DFT results

[PBEsol on HSE06 geometries] monoclinic HfO2 (space group P21/c), Hf-site Bi (Bi_Hf), charge 0, spin 1/2, about C1 symmetry, nucleus: Bi with 7 O at 2.12 to 2.41 Å, part of the defect and with the most spin (remark: this charge is never the stable one; the isotropic part lacks core polarization): Fermi contact hyperfine coupling of ²⁰⁹Bi = 25305 MHz, anisotropic ²⁰⁹Bi hyperfine constant b (A∥ = a + 2b) = 21.1 MHz
[HSE06] rutile SnO2 (space group P42/mnm), Sn-site Bi (Bi_Sn), charge 0, spin 1/2, about D2h symmetry, nucleus: Bi with 6 O at 2.16 to 2.18 Å, part of the defect and with the most spin (remark: the isotropic part lacks core polarization): Fermi contact hyperfine coupling of ²⁰⁹Bi = 30026 MHz, anisotropic ²⁰⁹Bi hyperfine constant b (A∥ = a + 2b) = -7.65 MHz
[r2SCAN on HSE06 geometries] diamond cubic Si, substitutional Bi impurity (Bi_Si), charge 0, spin 1/2, about Td symmetry, nucleus: Bi with 4 Si at 2.63 Å, part of the defect, 2.63 Å from the atom with the most spin (remark: the cell is far too small for this state; the isotropic part lacks core polarization): Fermi contact hyperfine coupling of ²⁰⁹Bi = 3253 MHz, anisotropic ²⁰⁹Bi hyperfine constant b (A∥ = a + 2b) = 0.00 MHz
[PBEsol on HSE06 geometries] cubic Y2O3 (space group Ia-3), Bi on Y's site, charge -3, spin 1/2, on the Y site with 6 O at a mean 2.28 Å, about C1 symmetry, nucleus: Bi with 2 O at 2.36 to 2.41 Å, part of the defect and with the most spin (remark: this charge is never the stable one; the isotropic part lacks core polarization): Fermi contact hyperfine coupling of ²⁰⁹Bi = -866 MHz, anisotropic ²⁰⁹Bi hyperfine constant b (A∥ = a + 2b) = 559 MHz